| Compound | System | Method | Remark | ¹⁷O quadrupolar coupling constant C_Q [MHz] | Electric field gradient asymmetry parameter |
|---|---|---|---|---|---|
| amorphous InGaZnO4 | O atom (of a hydroxyl; neighbours Ga at 1.92 Å (which has 4 O), In at 2.22 Å (6 O); H at 0.975 Å; 0.97 Å from the defect) at interstitial H (charge -1; as a hydroxyl; nearest metals Ga at 2.4 Å, Zn at 2.7 Å, In at 2.7 Å, Ga at 2.9 Å and Ga at 3.0 Å) | LAK on r²SCAN geometries | such values missed their lab check; a learned potential made the glass; metals trap two of the electrons, and in HSE06 such forms are almost never as stable as charge +1; includes a lasting rearrangement of the glass; the sign means little, as η is near 1 | -5.97 | 0.77 |